DFT results

NaLiCuPS4 (I-4), +1.6% biaxial strain in the (001) plane; DFT (PBEsol); lowest zone-center optical phonon frequency (negative if imaginary) 67.40 1/cm; ε∞ (isotropic average) 5.826; direction-averaged n(0) 2.414; double refraction (ne − no) -0.040
chalcopyrite AgTlSe2 (I-42d); DFT (PBEsol); lowest zone-center optical phonon frequency (negative if imaginary) 26.97 1/cm
cubic Rh2CuGa (Fm-3m, no. 225); PET-MAD-S 1.6 (machine-learned potential); lowest zone-center optical phonon frequency (negative if imaginary) 172.3 1/cm
tetragonal Rh2PdSi2 (P4/mbm, no. 127); SevenNet-0 (machine-learned potential); lowest zone-center optical phonon frequency (negative if imaginary) 44.66 1/cm
rhombohedral RbYIn2I6 (R3, no. 146); DFT (PBEsol); lowest zone-center optical phonon frequency (negative if imaginary) 24.32 1/cm; ε∞ (isotropic average) 4.752; direction-averaged n(0) 2.180
trigonal CuIn2SnBi (P3m1, no. 156); DFT (PBEsol); lowest zone-center optical phonon frequency (negative if imaginary) 51.96 1/cm
rhombohedral GeTe; DFT (r2SCAN); lowest zone-center optical phonon frequency (negative if imaginary) 106.3 1/cm
trigonal ordered Ga0.125Al0.875P (P3m1, no. 156); DFT (PBEsol); lowest zone-center optical phonon frequency (negative if imaginary) 44.10 1/cm; ε∞ (isotropic average) 8.649; Tr(κL)/3 at 300 K 45.10 W m-1 K-1; phonon thermal conductivity perpendicular to the c-axis at 300 K 53.05 W m-1 K-1; lattice thermal conductivity parallel to c (300 K) 29.20 W m-1 K-1; directionally averaged lattice thermal conductivity at 300 K without isotope scattering 45.51 W m-1 K-1
trigonal SrMg2N2 (P-3m1, no. 164), +2% biaxial strain in the (0001) plane; DFT (PBEsol); lowest zone-center optical phonon frequency (negative if imaginary) 135.9 1/cm; Tr(κL)/3 at 300 K 8.212 W m-1 K-1; phonon thermal conductivity perpendicular to the c-axis at 300 K 8.830 W m-1 K-1; lattice thermal conductivity parallel to c (300 K) 6.976 W m-1 K-1; directionally averaged lattice thermal conductivity at 300 K without isotope scattering 8.316 W m-1 K-1
rhombohedral ZnAl4As4S (R3m, no. 160); DFT (r2SCAN); lowest zone-center optical phonon frequency (negative if imaginary) 53.41 1/cm
trigonal MgZn5S3Se3 (P3m1, no. 156), +2.4% biaxial strain in the (0001) plane; DFT (PBEsol); lowest zone-center optical phonon frequency (negative if imaginary) 32.03 1/cm; ε∞ (isotropic average) 6.283; direction-averaged n(0) 2.506; double refraction (ne − no) -0.048
tetragonal Y2PtNi (P4/mmm, no. 123); MACE-MPA-0 (machine-learned potential); lowest zone-center optical phonon frequency (negative if imaginary) 75.18 1/cm
trigonal CaTlO6Br (P312, no. 149), on the lattice of CaTlO6I; DFT (r2SCAN); lowest zone-center optical phonon frequency (negative if imaginary) 53.29 1/cm
orthorhombic Co6Zn3Si2Ge (Cmmm, no. 65), -2% biaxial strain in the (001) plane; DFT (PBEsol); lowest zone-center optical phonon frequency (negative if imaginary) 144.5 1/cm
orthorhombic Hf3TiIn (Imm2, no. 44); hybrid DFT (HSE06); lowest zone-center optical phonon frequency (negative if imaginary) 37.00 1/cm
orthorhombic Cd2PbS2Te (Imm2, no. 44), on the lattice of Cd2HgS2Te; PET-OMat-S+D3(BJ) (machine-learned potential); lowest zone-center optical phonon frequency (negative if imaginary) -37.63 1/cm
monoclinic ordered SnPtS3.5Te0.5 (Cm, no. 8), +5.4% shear strain between [001] and [010]; DFT (r2SCAN); lowest zone-center optical phonon frequency (negative if imaginary) 70.82 1/cm
monoclinic Ni2Cl5F3 (Cm, no. 8); hybrid DFT (HSE06) (remark: not the ground state; doubtful); lowest zone-center optical phonon frequency (negative if imaginary) -83.74 1/cm
monoclinic ordered Mg0.25Cd0.5Hg0.25S (Pm, no. 6), +2.4% uniaxial strain along [001]; DFT (r2SCAN); lowest zone-center optical phonon frequency (negative if imaginary) 28.10 1/cm; ε∞ (isotropic average) 5.475; direction-averaged n(0) 2.340
hexagonal TaAu5 (P-62m, no. 189); PET-MAD-S 1.6 (machine-learned potential); lowest zone-center optical phonon frequency (negative if imaginary) 57.21 1/cm
Ga2SSe2 (Imm2); DFT (PBEsol); lowest zone-center optical phonon frequency (negative if imaginary) 79.04 1/cm; ε∞ (isotropic average) 7.483; direction-averaged n(0) 2.736
Cs3O4F (I4/mmm); DFT (PBEsol); lowest zone-center optical phonon frequency (negative if imaginary) 26.25 1/cm
trigonal HfMo3S5Te3 (P3m1, no. 156); rVV10; lowest zone-center optical phonon frequency (negative if imaginary) 14.28 1/cm
cinnabar-type HgTe, +1.2% shear strain between [11-20] and [0001]; optB88-vdW; lowest zone-center optical phonon frequency (negative if imaginary) 23.14 1/cm
rhombohedral LaAgIn2 (R3m, no. 160); PET-OMAD-S (machine-learned potential); lowest zone-center optical phonon frequency (negative if imaginary) 74.62 1/cm
orthorhombic In3SbTe2 (Immm, no. 71), at 0.5 GPa; DFT (PBEsol); lowest zone-center optical phonon frequency (negative if imaginary) 42.54 1/cm
orthorhombic HfZrN (Pmn21, no. 31); MACE-MPA-0 (machine-learned potential); lowest zone-center optical phonon frequency (negative if imaginary) 55.99 1/cm
anatase TiO2 (I41/amd, no. 141); DFT (r2SCAN); lowest zone-center optical phonon frequency (negative if imaginary) 137.7 1/cm
AlCo6P4 (P-6m2); DFT (PBEsol); lowest zone-center optical phonon frequency (negative if imaginary) 142.7 1/cm; phonon-induced electrical resistivity parallel to the basal plane at 300 K 90.58 μΩ·cm; c-axis ρe-ph at 300 K 47.44 μΩ·cm; λe-ph 0.406; electron mean free path (EMFP) at 300 K 2.871 nm
trigonal TiPtS2Se2 (P-3m1, no. 164); rVV10; lowest zone-center optical phonon frequency (negative if imaginary) 33.62 1/cm
orthorhombic Ca2ZnO3 (Immm, no. 71), on the lattice of Sr2ZnO3; hybrid DFT (HSE06); lowest zone-center optical phonon frequency (negative if imaginary) -178.6 1/cm
monoclinic NbV3Pd8 (C2/m, no. 12); PET-MAD-S 1.6 (machine-learned potential); lowest zone-center optical phonon frequency (negative if imaginary) 100.1 1/cm